We ran HSE06 on r2SCAN geometries on an O atom (bonded to 2 Ga and 1 Zn at 1.86 to 2.04 Å) in non-crystalline Ga-Zn oxide of metal composition Ga:Zn = 2:1 (undefected host, quenched structure no. 1) (remark: such values missed their lab check; a learned potential made the glass) and found that its C_Q(¹⁷O) is 4.22 MHz. We ran HSE06-D3(BJ)//r2SCAN+rVV10 on tetrakis(dimethylamido)hafnium adsorbed on a full inhibitor layer of trimethoxy(propyl)silane (bound by Si(nPr)(OMe)3 + H* → SiC5H13O2* + CH4O; 2.3 per nm²) on hydroxylated monoclinic ZrO2(-111), with 4.5 bridging OH per nm² (1.33 nm² cell) (remark: not checked against measurements; includes a rearrangement of the surface) and found that its adsorption energy for molecular (undissociated) adsorption, negative if favourable is -0.76 eV. When thermal atomic layer deposition of Mo on Mo(110) using MoF6, NH3 and H2, pulsed in that order (doses: 10 Pa for 2 s then 100 Pa for 10 s then 100 Pa for 10 s, with 5 s purges) is calculated with a mean-field microkinetic model on optB88-vdW//rev-vdW-DF2 (worse than guessing on published processes) (remark: this model missed its lab check; no growth of Mo, with solid MoN favoured; that may be false, as this functional puts deposition too far uphill), the net growth per cycle (GPC) of Mo at 100 °C is 0.00 atoms/nm² and the net growth per cycle (GPC) of Mo at 200 °C is 0.00 atoms/nm². We ran r2SCAN + Boltzmann transport with a constant relaxation time on Ba5Al5Sn intermetallic (P-6m2) (r²SCAN geometry) (remark: this method missed its lab check on Hall coefficients for a constant mean free path) and found that its ordinary RH (B ∥ a, B → 0, 295 K) is 8.78 ×10⁻¹⁰ m³/C, its normal Hall coefficient at 295 K in a weak magnetic field parallel to c (negative for n-type conduction) is -13.9 ×10⁻¹⁰ m³/C and its ordinary RH at 295 K (low-field limit, directional average, negative if electron-like) is 1.21 ×10⁻¹⁰ m³/C. When the transformation of surface-bound Cp into surface-bound CHCHCHCHCH on Rh(111) is calculated with rev-vdW-DF2 (remark: this method missed its lab check), the intrinsic activation energy of the surface step, from the adsorbed reactant is 1.14 eV. We ran transition-state theory on ωB97M-V//r2SCAN+rVV10 on (ethylcyclopentadienyl)(pyrrolyl)ruthenium adsorbed on amorphous SiO2 with 4.1 OH/nm² (1.45 nm² periodic slab, gas held at 10 Pa) (remark: not checked against measurements; one patch of a glass that a learned potential made; the slab has a lower form) and found that its log₁₀ of the equilibrium fractional surface coverage of the undissociated molecule at 250 °C, reactions excluded is -1.1. We ran r2SCAN on a Ga vacancy with added H near the interface of amorphous Al2O3 on amorphous InGaZnO4 (2.2 Å into the amorphous InGaZnO4 from interface 1) (remark: one site in one model; an unsure charge correction; the passivant doesn't stay bonded at the defect; includes a wider rearrangement of the stack; not checked against measurements) and found that its ΔE_pass relative to H2 molecules, EF at mid-gap of a-InGaZnO4 (negative = exothermic) is -2.13 eV. We ran scalar-relativistic Hartree-Fock on a two-atom system of uncharged Cl and Kr in free space (b = 0 trajectory on the lowest electronic state found, as a function of relative translational energy) (remark: not checked against measurements) and found that its minimum interatomic separation R_min in a collision at 1 eV is 2.459 Å, its minimum interatomic separation R_min in a collision at 3 eV is 2.102 Å, its minimum interatomic separation R_min in a collision at 10 eV is 1.723 Å, its minimum interatomic separation R_min in a collision at 30 eV is 1.377 Å, its minimum interatomic separation R_min in a collision at 100 eV is 1.064 Å and its minimum interatomic separation R_min in a collision at 300 eV is 0.783 Å.